DFT results

We ran N12 on TaNb3BC3 [Cm, No. 8] and found that its D(E) averaged from about 0.4 eV below to about 0.4 eV above EF is 0.351 states/eV per atom.
When TiRuCoGa [F-43m] (at 4 GPa) is calculated with BEEF-vdW (remark: without LO-TO splitting), the highest Γ-point phonon frequency is 259 cm^-1.